[DFT-HSE06] orthorhombic praseodymium scandate (remark: 4f levels left out): computed smallest valence-to-conduction band separation at the same k-point = 6.09 eV [expt.: band gap = 4.74 eV]
[r²SCAN+rVV10] AsGa3SeTe2 [Cm]: density = 5.41 g/cm^3, energy above the convex hull of competing phases = 17 meV per atom, E_coh per atom = 3.30 eV/atom
[r²SCAN+rVV10] Al31Bi16P16Pd [C2]: enthalpy of formation = -0.28 eV/atom
[r²SCAN+rVV10] AgCu2AsTe4 [I-42m]: incompressibility = 56 GPa
[DFT-r2SCAN] NiS4Zr2 [C2/m]: maximum on-site magnetic moment = 0.80 Bohr magnetons, magnetization = 0.00 T, abs(P(EF)) = 0.00 %, FM stabilisation energy against the most favourable competing order = -22 meV per magnetic atom
[G₀W₀@r²SCAN] calcite-type AlBO3 [R-3c], start: r²SCAN: minimum direct G0W0 band gap (r2SCAN starting point) = 9.57 eV, minimum direct gap minus fundamental gap from G0W0 on top of r2SCAN = 0.13 eV
[DFT-r2SCAN] Ag24F48Mg7Ti [P-1]: computed band gap Eg = 0.00 eV
[DFT-r2SCAN] LaRbS4Si [Pnma]: minimum energy spacing between the highest and second-highest valence bands near the band edge = 0.00 eV, mh* along the lightest direction = 0.34 m_0, depth of the highest opposite-spin valence state below the valence band maximum = 0.00 eV, vertical energy spacing from the valence band edge to the next band below = 0.02 eV
[the study of a defect (r²SCAN+rVV10, against HSE06's band edges)] Cu3Ga3Se2Te4 [C2], Pt on the Cu site (PtCu): E_form (mid-gap Fermi level, growth conditions favoring the defect) = 1.75 eV
[DFT-r2SCAN] Al4Mg8Sr (321) surface [I4/mmm]: surface formation energy = 0.83 J m-2
[DFT-HSE06] BaGe2P2 [P42mc]: B (HSE06) = 54 GPa, G_HSE06 = 35 GPa, modulus of elasticity (HSE06) = 86 GPa
[DFT-r2SCAN] CuIn2Li2 (01-18) surface [R-3m]: surface formation energy = 0.61 J m-2
[r²SCAN+rVV10, against HSE06's band edges] Cd3MgS4 [P-43m], Bi on the S site (BiS): EC − ED = 1.48 eV, energy of the defect's acceptor level (E_VBM = 0) = 1.80 eV, deepest defect transition level, from the nearer of the VBM and CBM = 1.21 eV, defect emission peak energy = 1.42 eV, classical energy barrier to non-radiative capture at the defect = 1.31 eV
[DFT-r2SCAN] Cu2PdTi2 [P4/nmm]: enthalpy of formation = -0.32 eV/atom
[DFT-r2SCAN] S16Se16TiY15 [C2]: magnetic moment per atom = 0.00 μB per atom
[DFT-r2SCAN] C3Ga2Ta5 (0001) surface [R-3m]: surface formation energy = 2.51 J m-2
[DFT-r2SCAN] Al3Cu4 (11-20) surface [R-3]: work function φ = 4.50 eV
[DFT-r2SCAN] Ag2B2S3Te [C2]: average volume per atom = 17.8 Å³ per atom
[r²SCAN, Reuss's bound at 300 K] Sc3TiO6 [Ia-3]: r2SCAN-calculated K_Reuss at 300 K = 179.9 GPa
[DFT-HSE06] Al7IrO48W12 [P1]: computed smallest valence-to-conduction band separation at the same k-point = 3.92 eV
[DFT-r2SCAN] AgSi26C27 [F-43m]: enthalpy of formation = -0.17 eV/atom
[r²SCAN+D4] 1T-nickel ditelluride: area-normalized exfoliation energy = 33.2 meV/Å^2, exfoliation energy E_exf (dispersion term omitted) = 16.53 meV/Å^2
[DFT-r2SCAN] Fe3Ir13 [Amm2]: maximum on-site magnetic moment = 3.21 Bohr magnetons, magnetization = 0.00 T, abs(P(EF)) = 0.00 %, FM stabilisation energy against the most favourable competing order = -85 meV per magnetic atom
[r²SCAN+rVV10] FeKP [P4/nmm]: incompressibility = 15 GPa